Computed values

ordered In0.5Ga0.5Al2NP2 (space group Cm, #8) by WC (remark: doubtful: it includes the strain energy of another functional's geometry) → energy of mixing from InAl2NP2 and GaAl2NP2 in the Imm2 structure -0.393 meV/atom